First-principles data

According to r2SCAN, Zr10In3Sb3 (P-62m) has a shear modulus of 55.0 GPa, a Young's modulus of 141 GPa, a Poisson ratio of 0.29, a density of 7.42 g/cm³, a hydrostatic bulk modulus of 109 GPa and a universal anisotropy index of 0.33. At the r2SCAN level, tetragonal HfNbMn₂ (#139) shows a shear modulus of 70.0 GPa, a Young's modulus of 175 GPa, a Poisson ratio of 0.25, a density of 9.30 g/cm³, a hydrostatic bulk modulus of 116 GPa and a universal anisotropy index of 0.79. According to r²SCAN+rVV10, triclinic Ba(AsF₆)₂ (#1) has a shear modulus of 7.5 GPa, a Young's modulus of 20.0 GPa, a Poisson ratio of 0.33, a density of 4.05 g/cm³, a hydrostatic bulk modulus of 19.1 GPa and a universal anisotropy index of 2.5. According to r2SCAN, tetragonal MgRuTaO₆ (#102) has a shear modulus of 94.2 GPa, a Young's modulus of 244 GPa, a Poisson ratio of 0.29, a density of 6.72 g/cm³, a hydrostatic bulk modulus of 194 GPa and a universal anisotropy index of 1.8. According to r2SCAN, NbFeGe2 (P4/nmm) has a shear modulus of 86.8 GPa, a Young's modulus of 220 GPa, a Poisson ratio of 0.26, a density of 7.98 g/cm³, a hydrostatic bulk modulus of 154 GPa and a universal anisotropy index of 0.52. According to r2SCAN, tetragonal Mg₄GaSn₅ (#123) has a shear modulus of 11.6 GPa, a Young's modulus of 32.2 GPa, a Poisson ratio of 0.39, a density of 5.39 g/cm³, a hydrostatic bulk modulus of 50.4 GPa and a universal anisotropy index of 1.0. According to r²SCAN+U, monoclinic BaTmFe₄O₇ (#4) has a shear modulus of 39.2 GPa, a Young's modulus of 106 GPa, a Poisson ratio of 0.35, a density of 5.99 g/cm³, a hydrostatic bulk modulus of 119 GPa and a universal anisotropy index of 0.31. According to r2SCAN, tetragonal MgZrRh (#129) has a shear modulus of 54.7 GPa, a Young's modulus of 137 GPa, a Poisson ratio of 0.25, a density of 6.65 g/cm³, a hydrostatic bulk modulus of 86.5 GPa and a universal anisotropy index of 0.50. According to r2SCAN, cubic Fe₂MoAl (#225) has a shear modulus of 93.5 GPa, a Young's modulus of 234 GPa, a Poisson ratio of 0.25, a density of 7.51 g/cm³, a hydrostatic bulk modulus of 158 GPa and a universal anisotropy index of 0.72. At the r2SCAN level, orthorhombic PdAs₂O₆ (#53) shows a shear modulus of 15.4 GPa, a Young's modulus of 39.1 GPa, a Poisson ratio of 0.27, a density of 4.35 g/cm³, a hydrostatic bulk modulus of 19.0 GPa and a universal anisotropy index of 3.1. According to r2SCAN, cubic FeCoIrAl (#216) has a shear modulus of 100 GPa, a Young's modulus of 261 GPa, a Poisson ratio of 0.30, a density of 10.9 g/cm³, a hydrostatic bulk modulus of 220 GPa and a universal anisotropy index of 1.1. At the r2SCAN level, tetragonal BaCaGa (#107) shows a shear modulus of 14.5 GPa, a Young's modulus of 35.5 GPa, a Poisson ratio of 0.22, a density of 3.77 g/cm³, a hydrostatic bulk modulus of 20.8 GPa and a universal anisotropy index of 0.45. At the r2SCAN level, tetragonal MnRhPdAl (#119) shows a shear modulus of 75.9 GPa, a Young's modulus of 199 GPa, a Poisson ratio of 0.31, a density of 8.63 g/cm³, a hydrostatic bulk modulus of 178 GPa and a universal anisotropy index of 1.1. According to r2SCAN, tetragonal Sr₂PdPtN (#123) has a shear modulus of 37.0 GPa, a Young's modulus of 95.5 GPa, a Poisson ratio of 0.29, a density of 7.45 g/cm³, a hydrostatic bulk modulus of 67.8 GPa and a universal anisotropy index of 2.2. According to r2SCAN, Pd5Pt4Zn4 (I4/m) has a shear modulus of 48.7 GPa, a Young's modulus of 134 GPa, a Poisson ratio of 0.38, a density of 13.9 g/cm³, a hydrostatic bulk modulus of 189 GPa and a universal anisotropy index of 2.0. According to r²SCAN+rVV10, monoclinic CsGaSe₃ (#14) has a shear modulus of 7.2 GPa, a Young's modulus of 18.7 GPa, a Poisson ratio of 0.30, a density of 4.60 g/cm³, a hydrostatic bulk modulus of 15.2 GPa and a universal anisotropy index of 1.8. According to r2SCAN, orthorhombic Mg₂ZrIr₃ (#65) has a shear modulus of 88.6 GPa, a Young's modulus of 227 GPa, a Poisson ratio of 0.28, a density of 12.6 g/cm³, a hydrostatic bulk modulus of 176 GPa and a universal anisotropy index of 0.14. According to r2SCAN, tetragonal Sc₂ZrAgN (#123) has a shear modulus of 76.7 GPa, a Young's modulus of 192 GPa, a Poisson ratio of 0.25, a density of 5.80 g/cm³, a hydrostatic bulk modulus of 128 GPa and a universal anisotropy index of 0.11. According to r2SCAN, BaAgIn (C2/m) has a shear modulus of 12.4 GPa, a Young's modulus of 32.6 GPa, a Poisson ratio of 0.31, a density of 6.53 g/cm³, a hydrostatic bulk modulus of 28.3 GPa and a universal anisotropy index of 1.8. According to r²SCAN+U, Mg2MnTa2O8 (C2/c) has a shear modulus of 66.1 GPa, a Young's modulus of 172 GPa, a Poisson ratio of 0.30, a density of 6.64 g/cm³, a hydrostatic bulk modulus of 145 GPa and a universal anisotropy index of 0.24. According to r2SCAN, cubic MgZrPt₂ (#225) has a shear modulus of 40.1 GPa, a Young's modulus of 111 GPa, a Poisson ratio of 0.39, a density of 12.1 g/cm³, a hydrostatic bulk modulus of 162 GPa and a universal anisotropy index of 1.1. According to r2SCAN, TaNbMo (Fmm2) has a shear modulus of 63.0 GPa, a Young's modulus of 172 GPa, a Poisson ratio of 0.36, a density of 11.9 g/cm³, a hydrostatic bulk modulus of 209 GPa and a universal anisotropy index of 1.0. As measured, TaNbMo (bcc, Im-3m) has a bulk modulus of 174 GPa (polycrystal, as laser-clad deposit, some gas porosity). At the r2SCAN level, orthorhombic NiSn₄ (#68) shows a shear modulus of 27.3 GPa, a Young's modulus of 71.2 GPa, a Poisson ratio of 0.30, a density of 7.76 g/cm³, a hydrostatic bulk modulus of 58.2 GPa and a universal anisotropy index of 0.45. According to r2SCAN, tetragonal VNiIrGa (#119) has a shear modulus of 80.0 GPa, a Young's modulus of 215 GPa, a Poisson ratio of 0.35, a density of 11.9 g/cm³, a hydrostatic bulk modulus of 231 GPa and a universal anisotropy index of 0.78.